compound; space group; case; functional; remark; result
the reaction SiClI* → SiCl* + I* on Ni/Si-terminated NiSi(010) (axes b < a < c); -; -; optB88-vdW//rev-vdW-DF2; not checked against measurements; reaction energy with each species adsorbed separately -0.29 eV
AlOs; Pm-3m; vacancy-mediated migration of palladium, occupying the Os lattice site, associated with a missing Os atom; r2SCAN; "this method missed its lab check; an upper bound"; extrinsic diffusion activation energy (fixed vacancy concentration) 2.84 eV
W; Im-3m; solute Mo on the (110) surface, substitutional Mo on a step-edge W site of unreconstructed vicinal (5 4 -1), 11.6 Å wide terraces, one Mo every 8.2 Å along the [1-11] step direction; r2SCAN+rVV10 on rescaled PBEsol geometries; -; Mo site moment, m(Mo) 0.0 Bohr magnetons
amine-functionalized monoclinic HfO2(001) bearing 3.8 bridging NH2 and 3.8 bridging OH groups per square nanometer; -; F atom (bonded to N of the surface) of reacted F2 (split into F (on N) and F (on Hf)), at a coverage of 0.95/nm²; PBEsol ΔSCF on r2SCAN+rVV10 geometries; "its lab check passed, but had no case like this; the surface is metastable, as it has a lower form; other products may be lower; less sure, as electrons probably drifted into a level that the hole pulls down"; binding energy Eb of the fluorine 1s level with respect to the vacuum level of the surface without adsorbates (calibrated to one measured line) 691.42 eV
gas-phase reaction AlMeCl2 + HF → AlMeFCl + HCl; -; -; ωB97M-V//PBE0-D3(BJ); "not checked against measurements; the saddle lies below the separated products; the reactants first form a complex; the barrier from the reactants' complex may be much higher"; "apparent Gibbs free energy barrier of the single step at 298 K and 1 bar, relative to infinitely separated reactants 5 kJ/mol; apparent Gibbs free energy barrier of the single step at 500 K and 1 bar, relative to infinitely separated reactants 36 kJ/mol; apparent Gibbs free energy barrier of the single step at 700 K and 1 bar, relative to infinitely separated reactants 66 kJ/mol"
Ge(111) terminated with 1 ML H (one per top Ge atom) and carrying an extra 3.2 H/nm²; -; removal of one surface atom as GeH2(g), simulation cell with a 1.25 nm² cross-section parallel to the surface; RPBE//r2SCAN+rVV10; "not checked against measurements; a rebuilt layer, which a real surface needn't reach; an upper bound"; removal energy at the easiest site found, with any ligands taken from the surface 1.86 eV
SiO2 on a 4H-SiC(1-100) substrate; -; "Si atom (bonded to 4 O at 1.61 to 1.66 Å; 3.1 Å from the defect's centre; 2.0 Å into the amorphous SiO2 from the interface) at a Si dangling bond (backed by three C) (charge -1; 0.2 Å into the 4H-SiC from the interface) in a stack"; PBEsol ΔSCF on HSE06 geometries; "atoms' shifts narrowly missed their lab check; one small model of the interface; the frozen core made Si's shifts 12% too large in test molecules"; "defect-induced shift in the Si 2p binding energy of the same atom -0.77 eV; initial-state Si 2p binding energy shift relative to the same atom in the defect-free structure -0.53 eV; final-state term of ΔEB(Si 2p) relative to the same atom in the defect-free model -0.24 eV"
La,P co-doped antipolar orthorhombic Pbca HfO2 with 9.38% La and 9.38% P on the cation sites; -; cell and ions relaxed to zero stress, single Hf26La3P3O64 SQS cell; r2SCAN+rVV10; not checked against measurements; energy difference from the monoclinic phase, E − E_monoclinic 65.7 meV per formula unit